[HSE] VCdI4, neutral vacancy on the Cd sublattice in a sheet, vs. pure elements, 36 atoms/cell (remark: doubtful: it includes the strain energy of another functional's geometry): formation energy E_f = 2.80 eV
[HSE] PtIn2 (I4/mcm), (101) surface, 10.6 Å film: work function Φ = 4.32 eV
[r²SCAN] CuPS3 (P42/mnm), S-site Se (2-fold site), 1 out of 24: energy of substitution = 0.29 eV
[GLLB-SC] BiSbS2I2 (Pmn21): electron effective mass m* = 0.40 m_0
[LDA] Fe2Co5Si (Pbam), neutral Si on the Fe site, supercell of 32 atoms: density of states N(E) averaged over approximately EF ± 0.4 eV = 0.929 states/eV per atom, near-EF spin polarization = -25.12 %, total spin moment ms of the cell = 39.4 Bohr magnetons, highest spin moment of any atom = 2.551 Bohr magnetons
[LDA] Ba2SeH2 (P-3m1), (10-11) surface plane, t_film = 13.9 Å: IP = 3.22 eV
[MACE-MPA-0 (machine-learned potential)] Pb4S2SeTe (R-3m): incompressibility = 44 GPa
[GGA-PBEsol] MgCd4Se5 (I-4), (100) surface, 14.4 Å film: surface energy per unit area = 0.65 J m⁻²
[r²SCAN] La2Zn4Al3Si (P-4m2): unit-cell parameter a = 4.315 angstrom, c lattice constant = 10.51 angstrom
[SevenNet-l3i5 (machine-learned potential)] SrPdNiSb2 (P4/nmm): ΔEf = -0.66 eV per atom
[r2SCAN+D3(BJ)-ATM] Zn6S5Te (R3), P substituting for S (site 3 of 3), 1 in 20: calculated width of the largest electronic gap close to EF = 2.000 eV, calculated occupied-unoccupied gap = 0.000 eV
[GGA-PBEsol] HfPt6Ag (P4/mmm), neutral Pt-on-Ag antisite, 32-atom cell: density of states N(E) averaged over approximately EF ± 0.4 eV = 0.810 states/eV per atom